Computed values

compound	space group	system	theory	remark	result	expt.
La6Ir2O (0 0 1)	P2_1/c, #14	outermost layer a half layer of O, subsurface 2 La	r²SCAN	-	work function 2.52 eV	-
RbC4N5	P2_1/c, #14	point defect S_N, Wyckoff position 4e at (0.12, 0.63, 0.91), chemical potentials fixed by the host's decomposition products	r2SCAN with HSE06 band edges	further charges may be stable	formation energy with Fermi level at valence band top (charge +1) -1.44 eV; formation energy with Fermi level at valence band top (charge 0) 1.53 eV	-
LiTlNd2Mo4O16	C2/c	interstitial H	HSE	4f levels left out	transition level above valence band (+1/0) 2.42 eV; transition level below conduction band (+1/0) 1.39 eV	-
ErPdZn (10-10)	P-62m, #189	outermost layer Er, subsurface Pd	r²SCAN	-	work function 3.32 eV	-
Ba2MgBiSb	Cmc2_1, #36	point defect Ba_Mg, in the growth limit that most favours this defect	r2SCAN+rVV10 with HSE06 band edges	-	formation energy with Fermi level at valence band top (charge 0) 1.14 eV	-
monoclinic hafnium(IV) oxide	P2_1/c, #14	S_O-Va_Hf pair	PBE0	the host may rearrange around S_O–v_Hf(+4); S_O–v_Hf can rearrange into a lower defect; the host may rearrange around v_Hf(0)	binding energy (positive if they attract) (S_O(+4) + v_Hf(0) → S_O–v_Hf(+4)) 8.82 eV	-
Sn2S3	P21/m	(10-1) surface, ending in SnS over S, from the bulk band edges	HSE	-	electron affinity 4.66 eV	Sn2S3 (Pnma): electron affinity = 3.56 eV (single crystal, 300 K, XPS and IPES)
NiCO3 (nickelous carbonate)	R-3c, #167	(01-18) face, outermost layer O, subsurface NiCO, from the bulk band edges	r2SCAN+U	-	electron affinity 3.22 eV	-